Calculated properties

According to GGA-PBEsol, ordered OsSi₀.₅Ge₀.₅ (P2₁) (remark: doubtful: two programs disagree under PBEsol) has an extinction coefficient at 589 nm of 2.034.